Relaxed structures from a DFT study of interstitial N at the C core of the basal 90° Shockley partial in SiC (P63mc)

They can include metastable forms and reference structures, such as a clean host or a free molecule. Learned potentials proposed many of the starting structures, and made any amorphous part.

The defect in the dipole's cell (C448NSi448, charge -1), relaxed in r2SCAN:
897
Lattice="19.5527 -20.1928 -1.5565 17.7566 20.1928 1.5522 0 0 12.3107" pbc="T T T"
Si 8.977 -2.406 -0.109
C 17.577 -17.965 -0.021
Si 19.369 -17.342 -0.02
C 19.454 -15.448 -0.019
Si 15.94 -14.795 -0.013
Si 21.244 -14.824 -0.023
C 15.971 -12.906 -0.011
C 21.283 -12.92 -0.021
Si 14.206 -12.275 -0.008
Si 19.512 -12.288 -0.016
Si 24.853 -12.308 -0.03
C 14.206 -10.404 -0.005
C 19.52 -10.395 -0.012
C 24.865 -10.395 -0.02
Si 12.429 -9.793 0
Si 17.742 -9.765 -0.008
Si 23.084 -9.755 -0.015
Si 28.433 -9.759 -0.021
C 12.413 -7.923 0.003
C 17.72 -7.873 -0.005
C 23.075 -7.844 -0.01
C 28.442 -7.829 -0.012
Si 8.886 -7.364 -0.006
Si 14.17 -7.283 0.002
Si 19.488 -7.241 -0.007
Si 24.857 -7.198 -0.01
Si 30.234 -7.204 -0.019
C 8.894 -5.522 -0.016
C 14.132 -5.407 0.008
C 19.436 -5.351 -0.005
C 24.829 -5.285 -0.004
C 30.259 -5.287 -0.022
Si 10.647 -4.897 0.01
Si 5.41 -4.815 -0.007
Si 15.874 -4.748 0.003
Si 21.2 -4.706 -0.008
Si 32.08 -4.689 -0.013
Si 26.618 -4.618 0.03
C 10.662 -3.068 0.024
C 5.491 -2.93 -0.009
C 15.778 -2.858 0.008
C 21.087 -2.811 -0.01
C 32.16 -2.783 -0.019
Si 13.991 -2.254 0.015
Si 3.79 -2.242 0.009
Si 19.266 -2.198 -0.004
Si 24.642 -2.116 0.012
Si 30.373 -2.107 -0.03
C 13.791 -0.366 0.027
C 19.06 -0.313 -0.005
C 36.007 -0.304 -0.013
C 26.563 -2.684 0.091
C 4.045 -0.348 0.053
Si 5.921 0.239 0.091
Si 11.992 0.222 0.069
Si 27.169 0.537 0.372
Si 9.429 0.204 1.232
C 8.072 -3.034 1.43
Si 25.079 0.534 1.405
C 8.975 2.104 1.402
C 20.226 -17.979 1.52
Si 22.037 -17.36 1.518
C 22.118 -15.463 1.516
C 16.806 -15.433 1.524
Si 18.585 -14.809 1.521
Si 23.919 -14.847 1.506
C 13.326 -12.883 1.532
C 18.623 -12.912 1.523
C 23.953 -12.934 1.511
Si 16.857 -12.281 1.527
Si 22.179 -12.295 1.518
C 11.549 -10.412 1.539
C 16.86 -10.398 1.53
C 22.19 -10.393 1.523
C 27.54 -10.404 1.516
Si 9.772 -9.807 1.541
Si 15.084 -9.776 1.534
Si 20.408 -9.761 1.527
Si 25.76 -9.752 1.52
C 9.765 -7.945 1.541
C 15.063 -7.894 1.538
C 20.391 -7.862 1.531
C 25.761 -7.83 1.527
Si 11.529 -7.324 1.549
Si 16.823 -7.256 1.536
Si 22.166 -7.225 1.529
Si 27.548 -7.187 1.532
C 6.255 -5.46 1.533
C 16.774 -5.372 1.54
C 22.119 -5.33 1.532
C 27.556 -5.267 1.545
Si 8.03 -4.879 1.501
Si 13.241 -4.786 1.548
Si 18.526 -4.726 1.536
Si 23.891 -4.676 1.533
Si 29.383 -4.655 1.531
C 2.885 -2.873 1.541
C 18.416 -2.834 1.537
C 23.776 -2.782 1.536
C 29.453 -2.758 1.532
Si 6.372 -2.361 1.537
Si 16.613 -2.217 1.546
Si 21.939 -2.175 1.533
Si 33.114 -2.173 1.524
C 1.337 -0.318 1.539
C 21.695 -0.294 1.53
C 33.355 -0.28 1.496
Si 3.148 0.3 1.549
Si 19.895 0.327 1.539
Si 35.156 0.336 1.516
Si 29.925 0.394 1.523
C 3.349 2.194 1.533
C 14.389 2.18 1.543
C 19.727 2.219 1.541
Si 5.181 2.797 1.522
Si 10.759 2.761 1.505
Si 16.157 2.822 1.542
Si 21.47 2.864 1.541
Si 31.858 2.894 1.542
C 5.248 4.701 1.518
C 10.691 4.666 1.522
C 16.071 4.714 1.54
C 21.398 4.748 1.547
C 31.921 4.779 1.543
Si 7.056 5.312 1.49
Si 12.471 5.318 1.534
Si 17.84 5.355 1.543
C 7.077 7.236 1.515
C 12.446 7.23 1.537
C 17.8 7.25 1.545
C 28.427 7.32 1.549
Si 10.655 7.856 1.531
Si 16.014 7.87 1.542
Si 21.342 7.885 1.549
C 10.659 9.776 1.537
C 16.007 9.765 1.544
C 21.328 9.761 1.549
Si 14.23 10.403 1.542
Si 19.558 10.395 1.547
C 14.251 12.31 1.545
C 19.571 12.285 1.548
Si 16.04 12.93 1.547
Si 21.348 12.897 1.549
C 16.093 14.823 1.549
Si 16.254 17.994 1.549
C 11.51 -5.466 1.559
C 13.173 -2.896 1.557
Si 11.4 -2.308 1.554
Si 27.66 -2.093 1.607
C 11.184 -0.416 1.605
C 16.407 -0.331 1.553
Si 14.59 0.285 1.575
C 30.082 2.288 1.558
C 24.911 2.385 1.553
Si 26.663 2.99 1.604
C 26.666 4.845 1.577
Si 23.148 5.402 1.555
Si 28.426 5.457 1.551
C 23.119 7.279 1.554
Si 26.651 7.913 1.557
C 26.644 9.771 1.554
Si 24.867 10.379 1.552
C 24.866 12.243 1.551
C 21.388 14.777 1.55
Si 17.891 15.449 1.551
C 17.999 17.345 1.554
C 6.738 -0.521 1.724
C 28.155 -0.24 1.738
C 8.254 -0.512 2.451
Si 7.935 2.741 2.949
Si 24.855 -12.308 3.049
Si 8.8 -2.337 2.976
Si 24.682 -2.12 3.045
C 24.411 -0.238 3.002
C 30.818 -0.249 3.013
Si 22.554 0.359 3.05
Si 32.561 0.361 3.049
C 6.063 2.139 3.042
C 7.951 4.662 3.007
C 17.573 -17.965 3.06
Si 19.366 -17.342 3.06
C 19.452 -15.448 3.06
Si 15.95 -14.782 3.065
Si 21.243 -14.823 3.056
C 15.977 -12.897 3.067
C 21.282 -12.919 3.058
Si 14.208 -12.276 3.072
Si 19.512 -12.288 3.063
C 14.206 -10.404 3.074
C 19.52 -10.396 3.067
C 24.866 -10.395 3.059
Si 12.43 -9.791 3.078
Si 17.741 -9.767 3.07
Si 23.084 -9.755 3.063
Si 28.433 -9.758 3.06
C 12.417 -7.923 3.082
C 17.72 -7.875 3.074
C 23.076 -7.844 3.067
C 28.441 -7.828 3.071
Si 8.88 -7.328 3.075
Si 14.172 -7.281 3.077
Si 19.488 -7.242 3.071
Si 24.858 -7.199 3.067
Si 30.234 -7.204 3.073
C 8.873 -5.466 3.068
C 14.133 -5.407 3.081
C 19.436 -5.353 3.074
C 24.831 -5.288 3.069
C 30.261 -5.287 3.082
Si 5.412 -4.815 3.082
Si 10.612 -4.818 3.078
Si 15.873 -4.746 3.08
Si 21.199 -4.708 3.072
Si 32.087 -4.696 3.073
Si 26.621 -4.62 3.075
C 5.494 -2.939 3.084
C 10.569 -2.927 3.082
C 15.776 -2.854 3.084
C 21.082 -2.816 3.072
C 32.18 -2.802 3.077
C 26.571 -2.688 3.078
Si 3.783 -2.25 3.08
Si 13.984 -2.246 3.098
Si 19.265 -2.2 3.076
Si 30.411 -2.111 3.069
C 13.745 -0.361 3.127
C 3.963 -0.35 3.091
C 19.053 -0.316 3.073
C 35.989 -0.302 3.065
Si 5.764 0.241 3.117
Si 0.489 0.321 3.077
Si 17.254 0.311 3.084
C 11.674 2.132 3.071
C 17.075 2.205 3.079
C 22.355 2.245 3.082
C 32.709 2.255 3.074
C 27.527 2.376 3.15
Si 13.458 2.789 3.083
Si 18.827 2.843 3.078
Si 24.071 2.928 3.103
Si 34.485 2.87 3.071
Si 29.277 2.998 3.094
C 13.383 4.688 3.075
C 18.744 4.73 3.081
C 24.031 4.799 3.104
C 29.3 4.85 3.085
Si 9.759 5.286 3.055
Si 15.16 5.338 3.08
Si 20.502 5.373 3.085
Si 25.783 5.443 3.112
Si 31.07 5.436 3.083
C 9.759 7.216 3.068
C 15.125 7.242 3.081
C 20.464 7.261 3.087
C 25.77 7.308 3.099
Si 7.978 7.867 3.06
Si 13.335 7.863 3.078
Si 18.684 7.878 3.084
Si 23.994 7.902 3.093
Si 29.31 7.919 3.089
C 13.333 9.77 3.08
C 18.672 9.764 3.085
C 23.983 9.766 3.091
Si 11.554 10.421 3.077
Si 16.899 10.399 3.083
Si 22.211 10.389 3.088
C 11.568 12.346 3.082
C 16.918 12.297 3.085
C 22.216 12.267 3.088
Si 18.7 12.917 3.087
Si 23.991 12.867 3.087
Si 13.366 12.952 3.082
C 18.752 14.806 3.089
C 13.409 14.852 3.084
Si 20.54 15.426 3.09
Si 15.22 15.467 3.086
C 15.323 17.365 3.085
Si 18.909 17.978 3.091
Si 11.889 0.229 3.167
Si 27.875 0.564 3.444
Si 8.343 0.249 4.229
Si 29.969 0.54 4.472
C 8.778 2.125 4.474
C 20.227 -17.98 4.597
Si 22.037 -17.361 4.596
C 22.119 -15.464 4.592
C 16.804 -15.435 4.603
Si 18.585 -14.81 4.601
Si 23.922 -14.848 4.585
C 13.322 -12.89 4.61
C 18.623 -12.913 4.602
C 23.954 -12.935 4.588
Si 16.857 -12.281 4.607
Si 22.179 -12.295 4.596
C 11.548 -10.411 4.614
C 16.86 -10.398 4.61
C 22.191 -10.393 4.601
C 27.539 -10.405 4.595
Si 9.772 -9.804 4.614
Si 15.084 -9.773 4.612
Si 20.409 -9.761 4.605
Si 25.76 -9.752 4.599
C 9.764 -7.942 4.608
C 15.063 -7.891 4.616
C 20.393 -7.86 4.609
C 25.76 -7.828 4.606
Si 11.523 -7.308 4.612
Si 16.823 -7.256 4.613
Si 22.169 -7.223 4.607
Si 27.544 -7.177 4.611
C 6.263 -5.458 4.614
C 11.498 -5.441 4.614
C 16.773 -5.372 4.617
C 22.126 -5.325 4.61
C 27.534 -5.242 4.624
Si 8.024 -4.822 4.616
Si 13.242 -4.792 4.62
Si 18.526 -4.726 4.614
Si 23.903 -4.669 4.607
Si 29.338 -4.604 4.608
C 2.879 -2.872 4.616
C 8.065 -2.949 4.597
C 13.178 -2.917 4.625
C 18.415 -2.834 4.616
C 23.81 -2.766 4.599
C 29.336 -2.63 4.604
Si 6.374 -2.29 4.627
Si 11.404 -2.348 4.648
Si 16.615 -2.217 4.622
Si 21.95 -2.173 4.604
Si 33.126 -2.174 4.607
C 1.331 -0.318 4.618
C 16.421 -0.331 4.624
C 21.696 -0.294 4.581
C 33.357 -0.282 4.604
Si 3.14 0.298 4.631
Si 14.615 0.289 4.637
Si 19.894 0.327 4.603
Si 35.155 0.337 4.611
Si 25.119 0.386 4.601
C 3.358 2.192 4.613
C 14.406 2.184 4.617
C 19.722 2.219 4.617
C 24.958 2.283 4.634
C 30.141 2.39 4.622
Si 10.683 2.692 4.584
Si 5.199 2.791 4.603
Si 16.165 2.826 4.618
Si 21.463 2.864 4.619
Si 31.892 2.936 4.616
C 10.658 4.631 4.6
C 5.253 4.697 4.597
C 16.077 4.716 4.617
C 21.395 4.749 4.623
C 31.941 4.808 4.619
Si 7.062 5.307 4.573
Si 12.455 5.301 4.611
Si 17.843 5.357 4.62
Si 23.141 5.415 4.631
Si 28.426 5.447 4.635
C 7.079 7.234 4.594
C 12.438 7.222 4.615
C 17.802 7.252 4.622
C 23.115 7.288 4.631
C 28.426 7.314 4.63
Si 10.654 7.86 4.609
Si 16.016 7.872 4.619
Si 21.34 7.89 4.627
Si 26.651 7.914 4.635
C 10.658 9.778 4.614
C 16.008 9.767 4.62
C 21.327 9.765 4.626
C 26.643 9.772 4.631
Si 14.231 10.407 4.618
Si 19.558 10.396 4.625
Si 24.869 10.386 4.628
C 14.25 12.314 4.621
C 19.571 12.285 4.626
C 24.867 12.254 4.626
Si 16.04 12.931 4.623
Si 21.348 12.898 4.627
C 16.092 14.825 4.625
C 21.388 14.776 4.629
Si 17.89 15.45 4.626
C 17.996 17.347 4.627
Si 16.248 17.994 4.625
Si 27.379 -2.064 4.673
C 11.127 -0.501 4.748
C 6.587 -0.389 4.659
Si 26.669 2.972 4.678
C 26.663 4.831 4.653
C 26.893 -0.233 4.799
C 9.64 -0.452 5.301
C 17.577 -17.965 6.136
Si 19.371 -17.344 6.138
C 19.455 -15.449 6.138
Si 15.939 -14.795 6.142
Si 21.245 -14.825 6.134
C 15.97 -12.905 6.144
C 21.284 -12.921 6.136
Si 14.206 -12.274 6.147
Si 19.513 -12.288 6.14
Si 24.854 -12.309 6.128
C 14.204 -10.402 6.149
C 19.521 -10.396 6.144
C 24.866 -10.396 6.137
Si 17.742 -9.765 6.147
Si 23.084 -9.755 6.14
Si 28.434 -9.758 6.135
C 23.076 -7.844 6.145
C 28.442 -7.828 6.144
Si 8.88 -7.342 6.145
Si 19.489 -7.241 6.149
Si 24.857 -7.198 6.145
Si 30.234 -7.204 6.136
C 8.879 -5.496 6.138
C 30.259 -5.287 6.133
Si 5.404 -4.823 6.146
Si 21.201 -4.706 6.148
Si 32.08 -4.689 6.143
C 5.474 -2.947 6.141
C 21.088 -2.811 6.146
C 32.161 -2.783 6.137
Si 8.921 -2.2 6.146
Si 30.374 -2.107 6.125
C 24.234 -0.262 6.105
C 36.004 -0.304 6.144
C 30.64 -0.216 6.078
Si 22.49 0.349 6.131
Si 32.495 0.371 6.122
C 11.695 2.13 6.126
Si 7.947 2.752 6.065
Si 13.468 2.797 6.144
C 7.954 4.67 6.109
Si 9.763 5.292 6.137
C 9.761 7.221 6.145
Si 7.979 7.867 6.139
Si 12.428 -9.789 6.151
C 12.412 -7.918 6.15
C 17.721 -7.873 6.151
Si 14.169 -7.28 6.155
C 14.13 -5.405 6.159
C 19.437 -5.351 6.152
C 24.829 -5.285 6.152
Si 10.618 -4.843 6.167
Si 15.873 -4.748 6.156
Si 26.618 -4.618 6.186
C 10.607 -3.003 6.178
C 15.777 -2.858 6.16
C 26.563 -2.684 6.247
Si 13.989 -2.254 6.166
Si 3.778 -2.246 6.158
Si 19.267 -2.198 6.153
Si 24.642 -2.116 6.168
C 13.812 -0.366 6.179
C 3.979 -0.349 6.169
C 19.061 -0.313 6.155
Si 5.806 0.25 6.194
Si 12.024 0.226 6.195
Si 0.493 0.32 6.157
Si 17.245 0.311 6.169
C 6.083 2.148 6.152
C 17.071 2.204 6.162
C 22.347 2.245 6.153
C 32.697 2.256 6.153
C 27.515 2.353 6.228
Si 18.826 2.84 6.159
Si 24.066 2.933 6.157
Si 29.268 2.946 6.176
Si 34.481 2.867 6.154
C 13.388 4.695 6.15
C 18.743 4.728 6.16
C 24.029 4.801 6.162
C 29.293 4.819 6.171
Si 15.163 5.34 6.154
Si 20.502 5.371 6.163
Si 25.783 5.441 6.185
Si 31.063 5.425 6.16
C 15.127 7.243 6.156
C 20.464 7.26 6.164
C 25.769 7.307 6.175
Si 13.338 7.866 6.152
Si 18.684 7.877 6.162
Si 23.994 7.902 6.17
Si 29.31 7.921 6.166
C 13.335 9.771 6.155
C 18.672 9.764 6.162
C 23.984 9.767 6.166
Si 11.556 10.417 6.155
Si 16.898 10.399 6.161
Si 22.212 10.391 6.165
C 11.574 12.335 6.16
C 16.916 12.297 6.162
C 22.219 12.269 6.166
Si 13.369 12.95 6.162
Si 18.699 12.917 6.164
Si 23.996 12.872 6.166
C 13.416 14.849 6.166
C 18.749 14.806 6.165
Si 20.536 15.426 6.167
Si 15.224 15.466 6.165
C 15.331 17.364 6.166
Si 18.905 17.978 6.168
Si 27.169 0.537 6.527
Si 9.44 0.318 7.052
C 9.013 2.183 7.526
Si 25.079 0.534 7.56
C 20.23 -17.981 7.679
C 22.12 -15.467 7.673
C 16.806 -15.432 7.679
Si 23.923 -14.853 7.663
Si 18.585 -14.809 7.676
C 13.326 -12.884 7.686
C 18.623 -12.912 7.678
C 23.954 -12.938 7.668
Si 16.857 -12.281 7.682
Si 22.18 -12.296 7.674
C 11.549 -10.413 7.691
C 16.86 -10.398 7.685
C 22.191 -10.394 7.679
C 27.54 -10.405 7.673
Si 9.772 -9.809 7.691
Si 15.083 -9.775 7.689
Si 20.409 -9.762 7.683
Si 25.761 -9.753 7.676
C 9.764 -7.948 7.686
C 15.062 -7.893 7.691
C 20.391 -7.862 7.687
C 25.762 -7.83 7.683
Si 11.527 -7.322 7.692
Si 16.822 -7.256 7.691
Si 22.167 -7.226 7.685
Si 27.549 -7.187 7.688
C 6.241 -5.479 7.69
C 11.507 -5.466 7.694
C 16.772 -5.371 7.694
C 22.119 -5.331 7.688
C 27.556 -5.267 7.701
Si 8.016 -4.897 7.678
Si 13.235 -4.781 7.696
Si 18.525 -4.726 7.691
Si 23.891 -4.676 7.689
Si 29.384 -4.655 7.687
C 8.047 -3.078 7.654
C 2.882 -2.875 7.698
C 13.163 -2.892 7.703
C 18.413 -2.833 7.693
C 23.776 -2.782 7.692
C 29.453 -2.758 7.687
Si 6.345 -2.392 7.695
Si 11.38 -2.301 7.694
Si 16.608 -2.216 7.701
Si 21.939 -2.175 7.69
Si 33.115 -2.173 7.68
C 6.571 -0.516 7.709
C 11.122 -0.409 7.69
C 1.333 -0.319 7.698
C 16.396 -0.331 7.716
C 21.695 -0.293 7.687
C 33.357 -0.281 7.653
Si 3.144 0.296 7.702
Si 14.57 0.283 7.74
Si 19.895 0.327 7.697
Si 35.159 0.336 7.675
Si 29.925 0.394 7.679
C 3.351 2.191 7.69
C 14.384 2.179 7.701
C 19.727 2.22 7.698
C 30.082 2.288 7.714
C 24.911 2.385 7.708
Si 5.186 2.791 7.677
Si 10.769 2.797 7.654
Si 16.153 2.821 7.699
Si 21.469 2.864 7.696
Si 31.858 2.894 7.698
C 5.25 4.699 7.677
C 10.71 4.695 7.677
C 16.07 4.713 7.696
C 21.397 4.748 7.702
C 26.665 4.845 7.732
C 31.921 4.779 7.698
Si 7.06 5.31 7.655
Si 12.48 5.332 7.689
Si 17.839 5.354 7.698
Si 23.147 5.402 7.71
Si 28.426 5.457 7.706
C 7.079 7.235 7.676
C 12.453 7.241 7.692
C 17.8 7.25 7.7
C 23.119 7.28 7.708
C 28.426 7.32 7.704
Si 10.659 7.858 7.687
Si 16.014 7.87 7.698
Si 21.342 7.885 7.703
Si 26.651 7.915 7.711
C 10.659 9.778 7.693
C 16.007 9.765 7.699
C 21.328 9.761 7.702
C 26.643 9.773 7.706
Si 14.23 10.404 7.698
Si 19.557 10.394 7.702
Si 24.868 10.383 7.705
C 24.865 12.248 7.704
C 14.251 12.311 7.701
C 19.569 12.283 7.702
Si 16.04 12.93 7.702
Si 21.345 12.895 7.705
C 16.093 14.824 7.704
C 21.382 14.772 7.705
Si 17.891 15.448 7.706
C 18 17.345 7.708
Si 16.253 17.994 7.705
Si 27.66 -2.093 7.763
C 8.054 -0.464 7.761
Si 26.663 2.99 7.759
C 28.155 -0.24 7.893
N 8.651 -0.747 9.081
Si 7.965 2.703 9.097
C 17.573 -17.964 9.216
Si 19.366 -17.342 9.215
C 19.452 -15.448 9.215
Si 15.95 -14.782 9.22
Si 21.242 -14.824 9.21
C 15.977 -12.897 9.222
C 21.282 -12.92 9.212
Si 14.208 -12.277 9.226
Si 19.511 -12.288 9.217
Si 24.857 -12.313 9.205
C 14.207 -10.405 9.228
C 19.52 -10.396 9.222
C 24.867 -10.398 9.214
Si 12.431 -9.795 9.229
Si 17.741 -9.766 9.225
Si 23.085 -9.757 9.218
Si 28.434 -9.758 9.215
C 12.416 -7.928 9.228
C 17.719 -7.874 9.229
C 23.076 -7.845 9.223
C 28.442 -7.828 9.227
Si 8.886 -7.356 9.228
Si 14.17 -7.282 9.229
Si 19.488 -7.242 9.227
Si 24.858 -7.199 9.222
Si 30.234 -7.204 9.229
C 8.889 -5.51 9.225
C 14.13 -5.406 9.231
C 19.434 -5.353 9.229
C 24.831 -5.289 9.224
C 30.261 -5.287 9.238
Si 10.635 -4.862 9.231
Si 5.406 -4.829 9.238
Si 15.87 -4.745 9.233
Si 21.198 -4.708 9.227
Si 32.087 -4.696 9.228
Si 26.621 -4.62 9.23
C 10.62 -2.995 9.244
C 15.768 -2.852 9.238
C 21.08 -2.816 9.227
C 32.18 -2.802 9.232
C 26.571 -2.688 9.234
Si 8.862 -2.463 9.187
Si 3.781 -2.253 9.24
Si 13.97 -2.246 9.246
Si 19.262 -2.199 9.232
Si 24.683 -2.12 9.2
Si 30.411 -2.111 9.224
C 3.974 -0.357 9.243
C 19.049 -0.315 9.229
C 35.995 -0.302 9.225
C 24.411 -0.238 9.157
C 30.818 -0.249 9.169
Si 5.781 0.233 9.235
Si 0.5 0.319 9.24
Si 17.247 0.31 9.242
Si 22.555 0.359 9.205
Si 32.562 0.361 9.205
C 6.086 2.13 9.192
C 11.66 2.127 9.228
C 17.072 2.204 9.236
C 22.356 2.245 9.238
C 32.709 2.255 9.23
Si 2.49 2.827 9.233
Si 13.45 2.779 9.239
Si 18.825 2.842 9.234
Si 34.485 2.87 9.227
Si 29.277 2.998 9.249
C 7.965 4.639 9.17
C 13.381 4.684 9.231
C 18.742 4.729 9.237
C 29.3 4.85 9.24
Si 9.766 5.284 9.21
Si 15.158 5.335 9.236
Si 20.501 5.372 9.24
Si 31.07 5.436 9.238
C 9.761 7.215 9.225
C 15.125 7.24 9.237
C 20.464 7.26 9.241
Si 7.98 7.865 9.218
Si 13.336 7.865 9.235
Si 18.684 7.877 9.239
Si 23.994 7.901 9.247
Si 29.31 7.918 9.243
C 13.333 9.772 9.237
C 18.672 9.763 9.24
C 23.982 9.765 9.244
Si 11.554 10.422 9.234
Si 16.899 10.399 9.239
Si 22.209 10.385 9.243
C 11.568 12.346 9.238
C 16.917 12.297 9.24
C 22.21 12.259 9.244
Si 18.699 12.916 9.242
Si 23.984 12.858 9.243
Si 13.366 12.952 9.238
C 18.75 14.805 9.244
C 13.41 14.852 9.24
Si 20.538 15.424 9.246
Si 15.221 15.467 9.242
C 15.325 17.365 9.242
Si 18.908 17.977 9.248
C 5.479 -2.956 9.254
C 13.678 -0.366 9.287
Si 11.764 0.217 9.31
C 27.526 2.376 9.305
Si 24.071 2.928 9.258
C 24.031 4.799 9.259
Si 25.783 5.443 9.266
C 25.77 7.308 9.253
Si 27.875 0.564 9.599
Si 8.383 0.146 10.541
Si 29.969 0.54 10.627
C 8.802 2.042 10.638
C 22.119 -15.464 10.746
Si 23.921 -14.851 10.736
C 23.953 -12.937 10.742
C 27.54 -10.406 10.749
C 8.063 -3.055 10.746
C 21.696 -0.294 10.735
Si 10.685 2.675 10.742
Si 7.069 5.289 10.727
C 20.23 -17.979 10.751
C 16.804 -15.434 10.758
Si 18.584 -14.809 10.755
C 13.324 -12.891 10.765
C 18.622 -12.913 10.757
Si 16.857 -12.281 10.762
Si 22.179 -12.296 10.75
C 11.552 -10.415 10.769
C 16.859 -10.398 10.765
C 22.191 -10.394 10.756
Si 9.774 -9.816 10.77
Si 15.083 -9.774 10.767
Si 20.409 -9.761 10.76
Si 25.761 -9.753 10.753
C 9.768 -7.96 10.767
C 15.061 -7.891 10.77
C 20.393 -7.86 10.764
C 25.761 -7.828 10.761
Si 11.53 -7.333 10.767
Si 16.821 -7.255 10.768
Si 22.169 -7.223 10.762
Si 27.544 -7.177 10.766
C 6.254 -5.479 10.772
C 11.515 -5.477 10.769
C 16.77 -5.371 10.771
C 22.125 -5.325 10.764
C 27.534 -5.243 10.78
Si 8.023 -4.899 10.762
Si 13.249 -4.8 10.776
Si 18.524 -4.726 10.769
Si 23.903 -4.669 10.762
Si 29.338 -4.604 10.763
C 2.882 -2.87 10.78
C 13.189 -2.92 10.785
C 18.411 -2.834 10.77
C 23.81 -2.766 10.754
C 29.335 -2.63 10.759
Si 11.417 -2.379 10.806
Si 6.389 -2.309 10.77
Si 16.608 -2.217 10.775
Si 21.95 -2.173 10.759
Si 33.126 -2.174 10.762
Si 27.379 -2.064 10.829
C 6.591 -0.402 10.812
C 1.357 -0.318 10.784
C 16.402 -0.331 10.776
C 33.357 -0.282 10.759
Si 3.184 0.293 10.799
Si 14.583 0.284 10.787
Si 19.894 0.327 10.757
Si 35.156 0.337 10.767
Si 25.119 0.386 10.756
C 3.372 2.186 10.771
C 14.399 2.18 10.772
C 19.722 2.219 10.772
C 24.959 2.283 10.79
C 30.14 2.39 10.777
Si 5.215 2.775 10.756
Si 16.161 2.822 10.773
Si 21.463 2.864 10.774
Si 31.891 2.937 10.771
Si 26.669 2.972 10.833
C 10.656 4.618 10.757
C 5.259 4.685 10.754
C 16.074 4.714 10.774
C 21.395 4.749 10.778
C 26.663 4.832 10.808
C 31.94 4.808 10.774
Si 12.453 5.294 10.766
Si 17.841 5.355 10.776
Si 23.141 5.415 10.786
Si 28.426 5.446 10.79
C 7.082 7.223 10.751
C 12.437 7.218 10.769
C 17.801 7.25 10.778
C 23.115 7.287 10.786
C 28.427 7.313 10.784
Si 10.654 7.857 10.764
Si 16.015 7.87 10.775
Si 21.34 7.887 10.782
Si 26.652 7.912 10.789
C 10.659 9.776 10.77
C 16.008 9.766 10.777
C 21.326 9.761 10.782
C 26.644 9.769 10.784
Si 14.231 10.406 10.775
Si 19.556 10.394 10.78
Si 24.868 10.379 10.783
C 24.866 12.244 10.782
C 14.25 12.313 10.777
C 19.568 12.282 10.781
Si 16.04 12.93 10.779
Si 21.344 12.893 10.782
C 16.093 14.824 10.781
C 21.382 14.771 10.786
Si 17.89 15.45 10.783
C 17.998 17.347 10.786
Si 16.25 17.994 10.783
C 11.017 -0.549 11.006
C 26.894 -0.233 10.955
C 9.487 -0.575 11.776
C 30.639 -0.216 12.233
Si 7.957 2.71 12.226
C 24.234 -0.262 12.26
Si 0.498 0.321 12.31
Si 17.244 0.31 12.316
Si 22.49 0.349 12.285
Si 32.493 0.371 12.277
C 6.098 2.138 12.319
C 11.693 2.119 12.287
C 17.071 2.203 12.315
C 22.347 2.245 12.308
C 32.697 2.257 12.308
Si 2.487 2.831 12.304
Si 13.466 2.792 12.302
Si 18.826 2.84 12.313
Si 24.066 2.933 12.312
Si 29.268 2.946 12.332
Si 34.48 2.868 12.308
C 7.961 4.641 12.265
C 13.384 4.689 12.306
C 18.743 4.728 12.315
C 24.029 4.8 12.318
C 29.294 4.818 12.326
Si 9.761 5.281 12.29
Si 15.161 5.338 12.31
Si 20.502 5.371 12.318
Si 25.783 5.441 12.341
Si 31.064 5.424 12.316
C 9.76 7.213 12.301
C 15.125 7.241 12.312
C 20.464 7.259 12.32
C 25.77 7.306 12.33
Si 7.979 7.865 12.292
Si 13.335 7.86 12.308
Si 18.684 7.877 12.318
Si 23.994 7.9 12.325
Si 29.312 7.918 12.321
C 13.334 9.767 12.311
C 18.672 9.763 12.318
C 23.983 9.764 12.323
Si 11.556 10.416 12.31
Si 16.899 10.399 12.316
Si 22.21 10.385 12.321
C 11.574 12.334 12.316
C 16.917 12.297 12.318
C 22.214 12.262 12.321
Si 13.369 12.949 12.318
Si 18.699 12.917 12.32
Si 23.99 12.855 12.322
C 13.416 14.849 12.322
C 18.75 14.806 12.322
Si 20.537 15.427 12.325
Si 15.224 15.466 12.321
C 15.331 17.364 12.322
Si 18.91 17.978 12.328
C 27.515 2.353 12.384
